Calculated properties

Calculations on a C4Hf2MoNb(11-20) slab (space group R3m) (4.8 Å film) with r²SCAN+D3(BJ)+SOC (remark: doubtful: it includes the strain energy of another functional's geometry) yield a specific surface energy of 3.7 J m-2.
Calculations on P2RuSc6 (space group P-62m) with HSE06 yield a mean density of states in a window of roughly ±0.2 eV centred on EF of 0.931 states/eV per atom.
Calculations on a neutral Ge vacancy (site 3 of 3) in Si6CGe5 (space group P1) (36-atom cell) with LC-ωPBE+SOC yield a calculated maximum bandgap in the neighbourhood of the Fermi energy of 2.983 eV and a calculated ε(lowest unoccupied) − ε(highest occupied) of 2.983 eV.
Calculations on MgMnP (space group P4/nmm) with r2SCAN yield a mean density of states in a window of roughly ±0.4 eV centred on EF of 0.386 states/eV per atom, a spin polarization around the Fermi energy of 36.39 % and a largest on-site spin moment of 2.439 μB.
Calculations on the point defect Sn_Al (next to 1 As and 3 P) in Al3AsGa3P5 (space group P2) (1 in 6) with HSE06 (remark: doubtful: it includes the strain energy of another functional's geometry) yield a substitutional energy of 2.5 eV.
Calculations on LuO3Sc (space group P6_3/mmc) with r2SCAN yield a V/N of 13 A^3/atom.
Calculations on the point defect V_Te[0] (site 5 of 5) in Bi3SSbTe5 (space group Cm) (30-atom cell, from the pure elements) with SevenNet-0+D3(BJ) (machine-learned potential) yield a defect formation enthalpy ΔHf of 1.2 eV.
With HSE06, we obtain for a PRuTi(10-10) slab (space group P-62m) (10.7 Å film) a mean density of states in a window of roughly ±0.2 eV centred on EF of 0.453 states/eV per atom.
Calculations on the point defect V_As[0] (next to 2 Al and 2 Ga) in Al5As2GaP4 (space group Cm) (36-atom cell) with LDA yield a calculated maximum bandgap in the neighbourhood of the Fermi energy of 0.692 eV and a calculated ε(lowest unoccupied) − ε(highest occupied) of 0.000 eV.
Calculations on the (110) surface of MnPdGa2 (space group P4/mmm) (5.9 Å film) with HSE12s (remark: doubtful) yield a vacuum work function of 4.5 eV.
Calculations on a Ga2YZn4(110) slab (space group Cmmm) (7.7 Å film) with PET-MAD-S 1.6 (machine-learned potential) yield a specific surface energy of 1.2 J m-2.
Calculations on the point defect Mn_Ti in C4Nb5Ta2Ti (space group P3m1) (1 in 4) with r2SCAN yield a substitutional energy of 1.3 eV.
Calculations on hexagonal CoS with r2SCAN yield a mean density of states in a window of roughly ±0.2 eV centred on EF of 0.566 states/eV per atom and an average electron speed at the Fermi level of 3.730 10⁵ m/s.
Calculations on the point defect Y_Nb (6-fold site) in B2Nb3 (space group P4/mbm) (1 in 18) with PBEsol yield a mean density of states in a window of roughly ±0.4 eV centred on EF of 0.380 states/eV per atom.
Calculations on the (10-10) surface of NaGeSb (space group P63mc) (3.5 Å film) with LDA yield a valence band maximum below the vacuum level of 4.6 eV.
Calculations on HfS5Se3Sn3 (space group Pm) with r²SCAN+D3(BJ) yield a ΔHf of -0.8 eV atom⁻¹.
Calculations on a (010)-oriented film of BaFeO5Sr2 (about 12 Å thick (on the ordered crystal's own axes)) with vdW-DF-cx (remark: doubtful) yield a mean density of states in a window of roughly ±0.2 eV centred on EF of 0.180 states/eV per atom and a spin polarization around the Fermi energy of -52.54 %.
Calculations on the (110) surface of Ti4Nb4Rh (space group I4/mmm) (13.6 Å film) with HISS yield a mean density of states in a window of roughly ±0.2 eV centred on EF of 0.984 states/eV per atom.
Calculations on an Au5MgSr(100) slab (space group I-4m2) (14.3 Å film) with HSE12 yield a vacuum work function of 4.3 eV.
With r²SCAN+rVV10, we obtain for a neutral Sn vacancy in Fe3GaSn2 (space group P6/mmm) (36-atom cell, from the pure elements) (remark: doubtful: it includes the strain energy of another functional's geometry) a defect formation enthalpy ΔHf of 2.2 eV.
Calculations on the point defect Ge_i[0] in Ge4SiSn7 (space group P3m1) (36-atom cell) with PBEsol yield a mean density of states in a window of roughly ±0.4 eV centred on EF of 0.251 states/eV per atom.
With r2SCAN, we obtain for a (100) film of Fe3Ir8 (about 8 Å thick ({510} on the underlying cubic axes), with Co for the outermost Ir) a mean density of states in a window of roughly ±0.2 eV centred on EF of 0.913 states/eV per atom, a spin polarization around the Fermi energy of 0.26 % and a largest on-site spin moment of 3.333 μB.
With HSE06, we obtain for CHf2In (space group R3m) (remark: doubtful: it includes the strain energy of another functional's geometry) a ΔHf of -0.8 eV atom⁻¹.
Calculations on Ca2GaIr2 (space group Immm) with PBEsol yield a ΔHf of -0.5 eV atom⁻¹.
With rVV10, we obtain for an ultrathin sheet of 16H polytype of CdI2 (space group P6_3mc) (1 layer) a valence band maximum below the vacuum level of 6.4 eV.
Calculations on Li substituting for Pd in Mg3PtPd2 (space group P4/mmm) (5.56% Li) with r2SCAN yield a mean density of states in a window of roughly ±0.4 eV centred on EF of 0.272 states/eV per atom.
Calculations on La2O6VZn (space group R-3) with M05-2X yield a calculated ε(lowest unoccupied) − ε(highest occupied) of 7.470 eV and a largest on-site spin moment of 0.932 μB.
With r2SCAN, we obtain for Zn substituting for In (site 2 of 2) in RbScIn2Cl6 (space group R3) (1 in 6) a net spin magnetic moment per cell of 1 μB and a largest on-site spin moment of 0.341 μB.
Calculations on the point defect Zn_Pd in GaInNb2Pd4 (space group Pmmm) (1 in 16) with HSE12s yield a mean density of states in a window of roughly ±0.4 eV centred on EF of 0.527 states/eV per atom.
Calculations on the point defect V_As[0] in AlAsCa2Ge (space group P-1) (30-atom cell, from the pure elements) with PET-OMAD-S (machine-learned potential) yield a defect formation enthalpy ΔHf of 2.7 eV.
With PBEsol, we obtain for an Ag2AsSbSr(100) slab (space group P4/nmm) (6.9 Å film) (remark: doubtful) a mean density of states in a window of roughly ±0.2 eV centred on EF of 0.523 states/eV per atom.
Calculations on an ordered W1.5Mo1.5Al(10-10) slab (space group R32) (4.0 Å film) with LDA yield a mean density of states in a window of roughly ±0.2 eV centred on EF of 0.893 states/eV per atom.